Calculated properties

Task: estimate the r2SCAN on HSE06 geometries result for Cᵢ in Ge-I (at the measured lattice, charge +1, spin 1/2, about C2v symmetry, nucleus: Ge with 4 Ge at 2.43 to 2.45 Å, 5.54 Å from the atom with the most spin, mean of 4 alike).
Answer: net unpaired spin inside the atomic Voronoi polyhedron 0.011 electrons

Q: What does r2SCAN+rVV10//rev-vdW-DF2 give for NH2NH adsorbed on Ir(211) precovered with 1.6 (EtCp) per nm² (1.82 nm² cell) (remark: the same calculation in rev-vdW-DF2 missed its lab check on clean surfaces; the clean surface's cell may differ in width)?
A: The ΔΔE_ads vs. clean surface (positive = weaker binding) is 0.29 eV.